Calculated properties

## KCrTe2 (R-3m)
r2SCAN+rVV10 results
enthalpy of formation: -0.81 eV/atom

## Ba2OCl2 (Ibam)
r2SCAN+rVV10 results
enthalpy of formation: -2.99 eV/atom

## LuScPt2 (Cmcm)
DFT-PBE results
enthalpy of formation: -1.21 eV/atom

## cubic KBH4 (F-43m)
DFT-PBE results
enthalpy of formation: -0.40 eV/atom
experiment: formation enthalpy -227 kJ/mol, or -0.392 eV/atom (cubic, 298 K)

## Li3VS4 (P-43m)
DFT (r2SCAN) results
enthalpy of formation: -1.26 eV/atom

## AlCr5S8 (F-43m)
DFT (r2SCAN) results
enthalpy of formation: -1.08 eV/atom

## Fe2O3 (Cm)
DFT (r2SCAN) results
enthalpy of formation: -1.62 eV/atom
experiment: Fe2O3 (hematite, R-3c): formation enthalpy -196.5 kcal/mol (298 K)

## (PH3S)(PH3Se) (P-1)
r2SCAN+rVV10 results
enthalpy of formation: -0.05 eV/atom

## Tl2Mn3F12 (R-3m)
r2SCAN+U results
enthalpy of formation: -2.55 eV/atom

## CaO2 (P6/mmm)
DFT-PBE results
enthalpy of formation: -1.25 eV/atom
experiment: CaO2 (CaC2 type, I4/mmm): formation enthalpy -157.5 kcal/mol, or -2.277 eV/atom (298 K)

## Zn2B2O5 (Imm2)
DFT (r2SCAN) results
enthalpy of formation: -2.12 eV/atom

## LiTa2Os5B2 (P4/mbm)
DFT-PBE results
enthalpy of formation: -0.24 eV/atom